Compound, Symmetry, Case, Method, Remark, Principal value of A(⁶⁹Ga) closest to zero [MHz], Intermediate-magnitude principal value of the ⁶⁹Ga hyperfine tensor [MHz], ⁶⁹Ga principal hyperfine coupling constant (largest in magnitude) [MHz]
wurtzite GaN, "P63mc, hexagonal", "nearest-neighbor Mn_{Ga}–V_{N} pair, charge +2, spin 3/2, about Cs symmetry, nucleus: Ga with 4 N at 1.93 to 1.99 Å, 3.17 Å from the atom with the most spin, mean of 2 alike", HSE06, may be spin-contaminated; the isotropic part lacks core polarization, 20.0, 20.5, 24.8
beta-gallium oxide, -, "substitutional Tc impurity at the Ga site, charge +1, spin 3/2, on the Ga site with 6 O at a mean 2.00 Å, about Cs symmetry, nucleus: Ga with 4 O at 1.82 to 1.86 Å, 3.38 Å from the atom with the most spin, mean of 2 alike, the lower in isotropic coupling's size of 2 such", HSE06, the isotropic part lacks core polarization, 8.99, 9.19, 12.3